a Si dangling bond (backed by two Si and one O) near the interface of HfO2/SiO2 on Si(001), 0.5 Å into the Si from interface 4, the lower (001) face of Si against SiO2, total charge 0, reaction: Si-H + NH3 → Si-NH2 + H2
functional: r²SCAN+rVV10 + transition-state theory with a kT/h prefactor
remark: one path at one site in one model; the products have a lower arrangement; not checked against measurements
decadic logarithm of the ZPVE-corrected rate constant of the reverse reaction in s⁻¹ at 125 °C: -0.3
decadic logarithm of the ZPVE-corrected rate constant of the reverse reaction in s⁻¹ at 400 °C: 5.3

regular O atom near the a-Al2O3/a-InGaZnO4 interface, 0.4 Å into the amorphous Al2O3 from interface 2, total charge +1, reaction: O-H → H on another O, sought towards the channel's middle
functional: r²SCAN + transition-state theory with a kT/h prefactor
remark: one path at one site in one model; not checked against measurements
decadic logarithm of the ZPVE-corrected rate constant of the reverse reaction in s⁻¹ at 125 °C: 3.1
decadic logarithm of the ZPVE-corrected rate constant of the reverse reaction in s⁻¹ at 400 °C: 7.3

near-interface Si dangling bond with three O back-bonds at SiO2/Si-strained Si0.75Ge0.25(001), 3.6 Å into the amorphous SiO2 from interface 2, total charge 0, reaction: Si-Cl + H2O → Si-OH + HCl
functional: HSE06 + transition-state theory with a kT/h prefactor
remark: one path at one site in one model; not checked against measurements
decadic logarithm of the ZPVE-corrected rate constant of the reverse reaction in s⁻¹ at 125 °C: -5.3
decadic logarithm of the ZPVE-corrected rate constant of the reverse reaction in s⁻¹ at 400 °C: 2.4

near-interface Si dangling-bond defect backed by one Si and two O in SiO2 on Si(110), 1.4 Å into the amorphous SiO2 from interface 1, total charge 0, reaction: Si-H + HF → Si-F + H2
functional: r²SCAN + transition-state theory with a kT/h prefactor
remark: one path at one site in one model; the products have a lower arrangement; not checked against measurements
decadic logarithm of the ZPVE-corrected rate constant of the reverse reaction in s⁻¹ at 125 °C: -12.8
decadic logarithm of the ZPVE-corrected rate constant of the reverse reaction in s⁻¹ at 400 °C: -2.1

silicon dangling-bond defect with one germanium, one oxygen and one silicon neighbor close to the interface of SiO2 on Si0.5Ge0.5(001) strained to the silicon lattice constant, 0.7 Å into the Si0.5Ge0.5 from interface 2, total charge 0, reaction: Si• + H2O → Si-OH + H
functional: HSE06 + transition-state theory with a kT/h prefactor
remark: one path at one site in one model; the released atom ends up bonded, not free; not checked against measurements
decadic logarithm of the ZPVE-corrected rate constant of the reverse reaction in s⁻¹ at 125 °C: -1.5
decadic logarithm of the ZPVE-corrected rate constant of the reverse reaction in s⁻¹ at 400 °C: 4.6

unsaturated bond on a Ge atom bonded to three other Ge atoms, close to the interface of Al2O3 on Ge(001), 0.7 Å into the Ge from interface 1, the upper (001) face of Ge against Al2O3, total charge 0, reaction: Ge• + H2O → Ge-OH + H
functional: HSE06 + transition-state theory with a kT/h prefactor
remark: one path at one site in one model; the released atom ends up bonded, not free; not checked against measurements
decadic logarithm of the ZPVE-corrected rate constant of the reverse reaction in s⁻¹ at 125 °C: 4.3
decadic logarithm of the ZPVE-corrected rate constant of the reverse reaction in s⁻¹ at 400 °C: 8.0

DB_Si (Ge2O back-bond configuration) near the Si0.75Ge0.25(001)/SiO2/HfO2 interface (Si0.75Ge0.25 at the in-plane lattice constant of Si), 0.4 Å into the Si0.75Ge0.25 from interface 4, the lower (001) face of Si0.75Ge0.25 against SiO2, total charge +1, reaction: Si-H → bare Si + H in a nearby bond
functional: HISS + transition-state theory with a kT/h prefactor
remark: one path at one site in one model; the same calculation in HSE06 missed its lab check
decadic logarithm of the ZPVE-corrected rate constant of the reverse reaction in s⁻¹ at 125 °C: -0.4
decadic logarithm of the ZPVE-corrected rate constant of the reverse reaction in s⁻¹ at 400 °C: 5.3

an O vacancy near the interface of amorphous HfO2 on amorphous In2O3, 1.6 Å into the amorphous In2O3 from interface 2, total charge 0, reaction: the O vacancy + H2 → 2 H on its cations
functional: r²SCAN+rVV10 + transition-state theory with a kT/h prefactor
remark: one path at one site in one model; may include a change elsewhere in the stack; not checked against measurements
decadic logarithm of the ZPVE-corrected rate constant of the reverse reaction in s⁻¹ at 125 °C: 4.2
decadic logarithm of the ZPVE-corrected rate constant of the reverse reaction in s⁻¹ at 400 °C: 8.0

near-interface oxygen vacancy in a-SiO2/a-InGaZnO4, structural model 2, 2.1 Å into the amorphous InGaZnO4 from interface 2, total charge 0, reaction: the O vacancy + H2 → 2 H on its cations
functional: HSE06 + transition-state theory with a kT/h prefactor
remark: one path at one site in one model; the H2 is bound to the site; not checked against measurements
decadic logarithm of the ZPVE-corrected rate constant of the reverse reaction in s⁻¹ at 125 °C: -2.1
decadic logarithm of the ZPVE-corrected rate constant of the reverse reaction in s⁻¹ at 400 °C: 4.3

V_N near the Si2N2O/Si(001) interface, 1.4 Å into the amorphous Si2N2O from interface 1, total charge +2, reaction: H in the N vacancy → the vacancy + H on a nearby anion
functional: HSE06 + transition-state theory with a kT/h prefactor
remark: one path at one site in one model; the products have a lower arrangement; not checked against measurements
decadic logarithm of the ZPVE-corrected rate constant of the reverse reaction in s⁻¹ at 125 °C: 5.9
decadic logarithm of the ZPVE-corrected rate constant of the reverse reaction in s⁻¹ at 400 °C: 9.0

•Ga≡N3 defect near the Al2SiO5/GaN(0001) interface, 0.9 Å into the GaN from interface 1, the Ga face, (0001), of GaN against Al2SiO5, total charge 0, reaction: Ga• + HF → Ga-F + H
functional: RPBE + transition-state theory with a kT/h prefactor
remark: one path at one site in one model; not checked against measurements
decadic logarithm of the ZPVE-corrected rate constant of the reverse reaction in s⁻¹ at 125 °C: 5.1
decadic logarithm of the ZPVE-corrected rate constant of the reverse reaction in s⁻¹ at 400 °C: 8.5

a regular O atom near the interface of amorphous Al2O3 on amorphous InGa3Zn2O8, 0.8 Å into the amorphous InGa3Zn2O8 from interface 2, total charge +1, reaction: O-H → H on another O, sought towards the channel's middle
functional: r²SCAN + transition-state theory with a kT/h prefactor
remark: one path at one site in one model; an end point may not be fully relaxed; a higher saddle may be missing; not checked against measurements
decadic logarithm of the ZPVE-corrected rate constant of the reverse reaction in s⁻¹ at 125 °C: 6.3
decadic logarithm of the ZPVE-corrected rate constant of the reverse reaction in s⁻¹ at 400 °C: 9.2

Si2=N• dangling bond near the Si3N4/polar GaN interfaces, 2.7 Å into the amorphous Si3N4 from interface 1, the Ga face, (0001), of GaN against Si3N4, total charge 0, reaction: N-H + H′2 → N-H′ + HH′
functional: r²SCAN+rVV10 + transition-state theory with a kT/h prefactor
remark: one path at one site in one model; the bonds that change differ from those named; more than one step, with one saddle converged; not checked against measurements
decadic logarithm of the ZPVE-corrected rate constant of the reverse reaction in s⁻¹ at 125 °C: -3.5
decadic logarithm of the ZPVE-corrected rate constant of the reverse reaction in s⁻¹ at 400 °C: 3.4

an O vacancy near the interface of amorphous Al2O3 on amorphous InGaZn4O7, 6.4 Å into the amorphous InGaZn4O7 from interface 1, total charge +1, reaction: H in the O vacancy → the vacancy + H on a nearby anion
functional: HSE06 + transition-state theory with a kT/h prefactor
remark: one path at one site in one model; the products have a lower arrangement; not checked against measurements
decadic logarithm of the ZPVE-corrected rate constant of the reverse reaction in s⁻¹ at 125 °C: 0.3
decadic logarithm of the ZPVE-corrected rate constant of the reverse reaction in s⁻¹ at 400 °C: 5.7

an N dangling bond (backed by three Ga) near the interface of SiO2 on the polar faces of GaN, 1.0 Å into the GaN from interface 2, the N face, (000-1), of GaN against SiO2, total charge 0, reaction: N• + H2 → N-H + H
functional: RPBE + transition-state theory with a kT/h prefactor
remark: one path at one site in one model; the products have a lower arrangement; not checked against measurements
decadic logarithm of the ZPVE-corrected rate constant of the reverse reaction in s⁻¹ at 125 °C: 4.3
decadic logarithm of the ZPVE-corrected rate constant of the reverse reaction in s⁻¹ at 400 °C: 8.0

a Ga dangling bond (backed by three N) near the interface of SiO2 on the polar faces of Al0.25Ga0.75N, 0.6 Å into the Al0.25Ga0.75N from interface 1, the metal face, (0001), of Al0.25Ga0.75N against SiO2, total charge +1, reaction: Ga-H + H on an anion → bare Ga + H2
functional: HISS + transition-state theory with a kT/h prefactor
remark: one path at one site in one model; not checked against measurements
decadic logarithm of the ZPVE-corrected rate constant of the reverse reaction in s⁻¹ at 125 °C: 10.9
decadic logarithm of the ZPVE-corrected rate constant of the reverse reaction in s⁻¹ at 400 °C: 12.0